Calculated properties

- asymmetric 60° grain boundary (0 -1 3)/(3 -2 3) in D023 Al3Zr: RPBE (remark: not checked against measurements) excess energy of the grain boundary per unit area 0.98 J/m²
- low-density a-InGaZnO4 model with ρ = 4.75 g·cm⁻³, O atom (neighbours Zn at 1.98 Å (which has 4 O), In at 2.05 Å (5 O), In at 2.05 Å (2 O); 3.23 Å from the defect) at an O vacancy holding one H (charge 0; as H on metal; the missing O was bonded to 2 In and 1 Ga; nearest metals Ga at 1.8 Å, In at 2.0 Å, In at 3.0 Å, Zn at 3.1 Å and In at 3.8 Å): LAK on r2SCAN geometries (remark: a learned potential made the glass; this form is never the stable one in HSE06) s contribution to the local spin moment in the PAW sphere 0.006 electrons, p-projected spin density integrated over the atomic PAW sphere 0.104 electrons
- hydrogen-terminated (100) surface of Si0.5Ge0.5 (2×1 reconstruction, one H per dimer atom), reaction Si-H* + GaMe3 → Si-GaMe2* + CH4 (ligand exchange on a hydrogen-ended surface), lateral cell area of 1.22 nm²: ωB97M-V//r2SCAN+rVV10 (remark: not checked against measurements; one random arrangement of the alloy) adsorption energy before reaction (negative if bound) -0.53 eV, reaction energy from separated reactants to separated products -0.88 eV, energy change from separated reactants to products still adsorbed on the surface -1.09 eV, desorption energy of the gaseous product 0.21 eV
- amorphous In-Ga-Zn oxide (In:Ga:Zn = 1:3:6), O atom (bonded to 1 Ga and 2 Zn; 3.02 Å from the defect) at an O vacancy holding one H (charge +1; as H on metal; the missing O was bonded to 2 Ga and 2 Zn; nearest metals Ga at 1.9 Å, Zn at 2.1 Å, Zn at 2.5 Å, Ga at 3.0 Å and Zn at 3.1 Å): DFT (r2SCAN) (remark: such values missed their lab check; a learned potential made the glass) ¹⁷O C_Q 5.55 MHz, ηQ 0.48
- one Mn atom on free-standing pristine monolayer InSe: HSE06+rVV10 on r2SCAN+rVV10 geometries (remark: the same calculation in r2SCAN+rVV10 missed its lab check) binding energy at the most stable site, relative to the free atom (positive = bound) 0.67 eV
- Si-rich a-SiN:H with 13 at.% H (Si52N56H16 model), reaction Si-N + H2 → Si-H + H-N of one molecule with one Si-N bond, attack at the Si of one SiN4 unit, 1.71 Å bond taken as typical, leaving N shared by 3 Si at 105° and 117° to this bond: r2SCAN on r2SCAN+rVV10 geometries (remark: not checked against measurements; the glass is a bond-switching model) reactant complex energy with respect to the isolated molecule and the empty glass 0.05 eV
- wurtzite Al0.75Sc0.25N doped with 16.7% Ga on the cation sites, (0001) epitaxial film, biaxial strain of 0%, alloy modelled by one Al28Sc12Ga8N48 SQS, spatially uniform P reversal passing through hexagonal BN-like layers: r2SCAN+rVV10 (remark: not checked against measurements) switching barrier Eb 331.5 meV per formula unit, ΔE(reversed − initial), same dopant site occupancy 4.8 meV per formula unit
- C54 titanium disilicide [Fddd], Sc-for-Ti substitution (Sc_Ti): RPBE (remark: not checked against measurements) defect relaxation volume 6.9 Å3, dE_f/dε for biaxial strain in the (001) plane, tension positive -82 meV/%, dE_f/dε (uniaxial stress ∥ [100], tensile ε > 0) -37 meV/%
- OSiO adsorbed on Ir(211): RPBE//rev-vdW-DF2 (remark: the same calculation in rev-vdW-DF2 missed its lab check) formation energy taking H2O(g), SiH4(g) and H2(g) as reference states -1.64 eV
- amorphous SiO2 with 4.1 F per nm², ligand transfer F* + Hacac → acac* + HF, which hands acac to a top Si atom (originally bonded to 3 O and 1 F), 1.45 nm² cell: RPBE//r2SCAN+rVV10 (remark: r2SCAN+rVV10 missed its lab check on barriers; a higher saddle may lie on the way; one patch of a glass that a learned potential made) intrinsic activation energy (relative to the adsorbed reactant) 1.01 eV, energy of the TS referenced to the separated reactants 1.41 eV, energy barrier of the back reaction from the adsorbed products 0.30 eV, maximum energy climb along the path through desorption, from any state to a later one 1.43 eV
- aqueous cleavage of the Si-Cl bond of Si(OSiH3)2(OH)-Cl (a cluster model of SiO2 with leftover Cl) by water (helped by HF), 3 added explicit waters, c(etchant) = 1 mol/L, along the associative path: LC-ωPBE-D3(BJ)/SMD//B3LYP-D4 (remark: this method missed its lab check) ΔG(separated reactants → reactant complex) at 25 °C 25.6 kJ mol⁻¹, Gibbs free energy of the first transition state (Si-O bond formation and H transfer) relative to the separated reactants at 25 °C 52.0 kJ mol⁻¹, Gibbs free energy change for forming the intermediate adduct from the separated reactants at 25 °C 41.3 kJ mol⁻¹, Gibbs energy of the Si–Cl cleavage/H-transfer transition state TS2 at 25 °C relative to the reactants at infinite separation 49.6 kJ mol⁻¹, ΔGPC relative to isolated reactants (T = 25 °C) -7.9 kJ mol⁻¹
- clean (0001) surface of cobalt, reaction [C2H3O2]* + MoCl5 → Cl* + [C2H3O2]MoCl4* at a full inhibitor layer of acetic acid (bound by AcOH → C2H3O2* + ½ H2; 6.8 per nm²), slab cell with a surface area of 1.47 nm²: r2SCAN+rVV10 (remark: not checked against measurements; an unconfirmed saddle; the adsorbed precursor is ionized, so this holds only at about one per cell) Ea from the adsorbed state 1.82 eV
- amorphous Si36N22C28H54 (SiCN:H, [H] = 39 at.%), reaction Si-N + HCl → Si-Cl + H-N of one molecule with one Si-N bond, at one 1.77 Å bond picked for a low transition state, with the attacked Si bonded to 1 H, 1 N and 2 C, and the leaving N to 1 H and 2 Si at angles of 114° and 121° to the bond: PBE0-D3(BJ) on r2SCAN+rVV10 geometries (remark: the same calculation in r2SCAN+rVV10 missed its lab check on reaction energies; the glass is a bond-switching model) reaction energy relative to the gas-phase molecule and the pristine glass (negative = exothermic) -1.68 eV
- cubic indium oxide, N-for-O substitution neighboring a Sn-for-In substitution (N_O–Sn_In), charge 0, on the In site with 6 O at 2.18 Å, atom: In with 1 N at 2.12 Å and 5 O at 2.17 to 2.27 Å, 2.1 Å from the defect: r2SCAN ΔSCF (remark: such values missed their lab check, which had only other elements) In 3d core-level shift relative to the same site in the perfect crystal -0.31 eV, ΔEB(In 3d) relative to the perfect-crystal In site average -0.30 eV, initial-state In 3d binding-energy shift with respect to the corresponding site in the pristine crystal -0.20 eV, core-hole screening component of the indium 3d XPS chemical shift vs. the same crystallographic site in the defect-free crystal -0.11 eV
- reaction intermediate (MoO2I2 + BH3 → MoH(O)(BH2O)I2, addition, gas phase), singlet state, after bond formation but before bond cleavage: PBE0-D3(BJ)//ωB97X-D3(BJ) (remark: not checked against measurements) enthalpy minus the summed enthalpies of the isolated reactants, all at 298 K -101.7 kJ mol⁻¹
- wurtzite beryllium oxide, interstitial H atom (H_i), N_defect = 1e20 cm^-3, charge state -1, free-carrier scattering omitted: HSE06 (partly with r2SCAN force constants) + T-matrix and Boltzmann transport (remark: the same calculation in r2SCAN missed its lab check on dopants that give free carriers; the defect's scattering is probably a little low) avg. phonon-defect relaxation rate 1/τ_def (f = 3 THz) 0.59 ns⁻¹, avg. phonon-defect relaxation rate 1/τ_def (f = 4 THz) 1.9 ns⁻¹, avg. phonon-defect relaxation rate 1/τ_def (f = 6 THz) 9.5 ns⁻¹, avg. phonon-defect relaxation rate 1/τ_def (f = 8 THz) 43 ns⁻¹, avg. phonon-defect relaxation rate 1/τ_def (f = 12 THz) 110 ns⁻¹, avg. phonon-defect relaxation rate 1/τ_def (f = 16 THz) 120 ns⁻¹
- the aqueous cleavage of the Ge-O bond of GeH2(SiH3)-OH (a cluster model of SiGe) by HF, 3 further explicit waters, etchant at 1 mol/L, associative path: r2SCAN-D4/SMD//B3LYP-D4 (remark: this method missed its lab check; the change with temperature is unreliable) base-10 logarithm of the per-bond Eyring rate in s⁻¹ at 80 °C and an etchant concentration of 1 mol L⁻¹ 3.8
- silicon-I, substitutional Pt neighboring an interstitial H atom (Pt_Si–H_i), -1 charge state, slightly distorted from Cs to C1 symmetry: PBEsol at r2SCAN's lattice (remark: the ground state's spin is unsure) defect bond length d_H-Pt from a single-k-point calculation in the 64-site supercell 1.636 Å
- amorphous multicomponent oxide with In, Ga and Zn cations in a mole ratio of 1:3:2, O atom (bonded to 2 Ga and 2 Zn; 2.07 Å from the defect) at interstitial H (charge +1; as a hydroxyl; nearest metals Zn at 2.4 Å, Zn at 2.5 Å, Ga at 2.6 Å, Zn at 2.7 Å and In at 2.7 Å): LAK on r2SCAN geometries (remark: such values missed their lab check; a learned potential made the glass) ¹⁷O C_Q 3.02 MHz
- heavily doped SiGe (F-43m) with 3.7% substitution of Ge by Ga ([Ga] = 8.7×10²⁰ cm⁻³), long-range-ordered alloy, regularly spaced neutral dopants, constrained to the pristine r2SCAN cell, no SO coupling: HSE06 on r2SCAN geometries (remark: this method missed its lab check) calculated bandgap shift of the undoped host with the same number of holes and a uniform compensating background -0.012 eV, optical effective mass of the undoped host with the same number of holes in a jellium background 0.326 m₀, ħω_p (unscreened, undoped host with jellium background, equal hole density) 1.92 eV
- the gas-phase reaction CH2NH → HCN + H2: transition-state theory on ωB97M-V//PBE0-D3(BJ) with Lindemann falloff (remark: this method missed its lab check on main-group rates) log₁₀ of the unimolecular rate constant k_uni (s⁻¹) at 300 °C in 100 Pa of N2 -24.1
- 4H-silicon carbide [P6_3mc], P-for-Si substitution neighboring an interstitial H atom (P_Si–H_i), 4H polytype, charge 0, Cs symmetry, local vibrational mode: the 5th highest of 5, mostly of atoms other than the defect's H and P, in a phonon gap: DFT (r2SCAN) (remark: its lab check passed, but had no case like this) wave number within the harmonic approximation 650 cm⁻¹
- Si* + Ta(CH3)3Cl2* → SiCl* + Ta(CH3)3Cl* on Si-terminated TaSi2(10-12): optB88-vdW//rev-vdW-DF2 (remark: the same calculation in rev-vdW-DF2 missed its lab check; a lower path, on which other bonds change too, may exist) reaction barrier referenced to the separately adsorbed reactants 1.44 eV
- gas-phase reaction Ir(acac)3 → Ir(acac)2(CH3) + CH3C(O)CHCO, acac: acetylacetonate: RPBE//PBE0-D3(BJ) (remark: not checked against measurements) enthalpy change for the reaction at 298 K 140.5 kJ mol⁻¹